First-principles data

According to r²SCAN, the (100) surface of NiBi4 in P4/nbm (9.7 Å film) has a N(E) within ~0.2 eV of EF of 0.503 states/eV per atom.